First-principles data

crystal, space group, system, functional, result
Li₃NbS₄, P-43m, biaxially strained by +2.25% in the (001) plane, optB88-vdW, strain energy per atom 2.751 meV/atom; mean biaxial stress (tension positive) 0.701 GPa
BaLi₂S₂, P-3m1, -, PBEsol, elastic stiffness c33 89.70 GPa; elastic stiffness c44 31.85 GPa; Poisson's ratio (Voigt–Reuss–Hill average) 0.234; polycrystalline longitudinal elastic wave velocity vl 4.921 km/s; polycrystalline transverse sound velocity 2.901 km/s; Debye temperature ΘD from the average sound velocity 340.1 K
Mg₃Zn₂CdO₆, Pm, uniaxial strain ε = -0.8% along [010], HSE06@PBE, calculated band gap 2.78 eV
PbHgSeTe, P63mc, -, LDA, hole effective mass mh* harmonically averaged over directions 0.499 m₀